Calculated properties

the study of a defect in HSE06 (with r2SCAN's lattice and size correction) run on zinc-blende silicon carbide, vanadium at the silicon position finished: HSE06 donor ionization energy = 1.07 eV, acceptor transition level of the defect above the valence band maximum (HSE06) = 2.12 eV, distance of the deepest charge transition level from the closer band edge, calculated with HSE06 = 1.07 eV
a hydrogen-like model (on r2SCAN+rVV10's band mass) run on In2SbAs (P-4m2), interstitial H (remark: a hydrogen-like estimate) finished: HSE06 donor ionization energy = 0.00 eV, distance of the deepest charge transition level from the closer band edge, calculated with HSE06 = 0.00 eV